Simulation summary

Task: estimate the r2SCAN result for cubic Ta6Cu8Be15 (111) [Fm-3m].
Answer: surface energy 2.7 J/m²

Q: What does r2SCAN give for the (101) facet of tetragonal MnGa2S4 (manganese thiogallate) [I-4] (remark: may be polar)?
A: The surface energy is 0.6 J/m².